Computed values

Formula & Space group & Functional & Remark & Result \\
\hline
NaCl-type CsF & - & LDA & - & directional harmonic mean hole mass ⟨1/mh*⟩⁻¹ 1.884 m_0 \\
BaSrAuP & F-43m & LDA & - & directional harmonic mean hole mass ⟨1/mh*⟩⁻¹ 0.206 m_0; G_Hill 27.25 GPa; Young's modulus (Voigt–Reuss–Hill average) 69.64 GPa; elastic tensor component C11 100.2 GPa; elastic tensor component C12 28.31 GPa \\
Y2SnS4 & C2/m, monoclinic & r²SCAN & - & directional harmonic mean hole mass ⟨1/mh*⟩⁻¹ 0.592 m_0 \\
KMgPCl6 & P312, trigonal & GGA-PBEsol & doubtful & directional harmonic mean hole mass ⟨1/mh*⟩⁻¹ 6.244 m_0 \\
MgZn5Se6 & P3m1, trigonal & LDA & - & directional harmonic mean hole mass ⟨1/mh*⟩⁻¹ 0.304 m_0 \\
PbZn2HgS4 & I-42m, tetragonal & r²SCAN & - & directional harmonic mean hole mass ⟨1/mh*⟩⁻¹ 1.072 m_0; highest Γ-point phonon frequency of the simulation cell 292.5 cm⁻¹ \\
BaSrSn2N4 & I-4, tetragonal & PBEsol+D3(BJ)-ATM & - & directional harmonic mean hole mass ⟨1/mh*⟩⁻¹ 0.904 m_0; G_Hill 27.87 GPa; Young's modulus (Voigt–Reuss–Hill average) 76.08 GPa; highest Γ-point phonon frequency of the simulation cell 668.8 cm⁻¹; VRH Poisson's ratio 0.365; polycrystalline longitudinal sound velocity 4.546 km s⁻¹ \\
Ca4AsTe2Cl & I4/mmm, tetragonal & GGA-PBEsol & - & directional harmonic mean hole mass ⟨1/mh*⟩⁻¹ 0.588 m_0; G_Hill 23.59 GPa; Young's modulus (Voigt–Reuss–Hill average) 58.61 GPa; elastic tensor component C11 96.84 GPa; elastic tensor component C12 15.89 GPa \\
RbAg2AuS2 & C2/m, monoclinic & LDA & - & directional harmonic mean hole mass ⟨1/mh*⟩⁻¹ 0.514 m_0 \\
TiGe3C4 & P3m1, trigonal & GGA-PBEsol & - & directional harmonic mean hole mass ⟨1/mh*⟩⁻¹ 0.520 m_0; G_Hill 98.41 GPa; Young's modulus (Voigt–Reuss–Hill average) 249.3 GPa; elastic tensor component C11 357.0 GPa; elastic tensor component C12 101.1 GPa \\
BaSr3Bi2O & Immm, orthorhombic & r²SCAN & - & directional harmonic mean hole mass ⟨1/mh*⟩⁻¹ 0.250 m_0; highest Γ-point phonon frequency of the simulation cell 281.6 cm⁻¹ \\
Al4TiSnO10 & Amm2, orthorhombic & BEEF-vdW & doubtful & directional harmonic mean hole mass ⟨1/mh*⟩⁻¹ 2.188 m_0 \\